{"compound": "O2 on Se's site in free-standing monolayer 1T-HfSe2", "method": "r2SCAN+rVV10+SOC", "remark": "depends on the cell's size; the same atoms are lower as another defect; one charge is never the lowest in HSE06 (negative U); such values missed their lab check", "(0/-) thermodynamic transition level above the valence band edge [eV]": 0.21, "(0/-) thermodynamic transition level below the conduction band edge [eV]": 0.58, "CTL (0/-1) w.r.t. vacuum [eV]": -5.51}
{"compound": "HfZrO4", "space_group": "P-1", "system": "interstitial Ta, an ordered alloy", "method": "G0W0@r2SCAN + r2SCAN relaxation energies", "remark": "a lower state may be missing; spin-orbit coupling matters here, and is left out; less sure for a partly filled d or f shell; an unsure finite-size correction; the host's gap may be too narrow; not converged with the cell's size; not checked against measurements", "(5+/4+) thermodynamic transition level above the valence band edge [eV]": 2.23, "(4+/3+) thermodynamic transition level above the valence band edge [eV]": 3.06}
{"compound": "Si2ON2", "space_group": "Cmc21", "system": "interstitial Al", "method": "r2SCAN with HSE06 band edges", "remark": "a lower state may be missing; an unsure finite-size correction; the host's gap may be too narrow; the carriers probably lie mostly on the host's atoms", "(2-/3-) thermodynamic transition level above the valence band edge [eV]": 5.84, "(2-/3-) thermodynamic transition level below the conduction band edge [eV]": 0.77}
{"compound": "ordered Ga₀.₁₂₅Al₀.₈₇₅N", "space_group": "Cm", "system": "tantalum interstitial (Taᵢ), alloy with ordered site occupancies", "method": "DD-RSH-CAM", "remark": "a lower state may be missing; spin-orbit coupling matters here, and is left out; less sure for a partly filled d or f shell; this method missed its lab check", "(3+/2+) thermodynamic transition level above the valence band edge [eV]": 3.47, "(3+/2+) thermodynamic transition level below the conduction band edge [eV]": 2.52, "(2+/+) thermodynamic transition level above the valence band edge [eV]": 3.89, "(2+/+) thermodynamic transition level below the conduction band edge [eV]": 2.10}